First-principles data

DD-PBE0 on HSE06 geometries gives Au on Si's site next to B on Si's site in diamond cubic Si (Fd-3m) (charge 0, spin 1, about C1 symmetry, nucleus: Si with 3 Si at 2.34 to 2.37 Å and 1 Au at 2.49 Å, 4.07 Å from the atom with the most spin) (remark: the ground state is unsure) a N↑ − N↓ in the atom's Voronoi cell of 0.228 electrons.